Crystal & System & Method & Remark & Harmonic frequency [cm^-1] \\
\hline
otherwise H-covered Si(001)-2×1 & band of the antisymmetric Si-Cl stretch of Cl bonded to Si (one mode per cell) at the reacting site after the step SiCl2(g) → SiCl2* (at the two atoms of one dimer (bare Ge and bare Ge)), 2.4 nm² cell & r2SCAN+rVV10 & the product may have lower forms & 570 \\
amorphous SiO$_{2}$ with 4.1 OH/nm² & band of the O-H stretch of weakly hydrogen-bonded OH bonded to Si (one mode per cell) at the reacting site after the step O-H* + SiHCl3 → O-SiHCl2* + HCl, cell covering 1.5 square nanometres & rev-vdW-DF2 & such values missed their lab check in r2SCAN+rVV10; one small patch, and a learned potential made the glass; the product may have lower forms & 3541 \\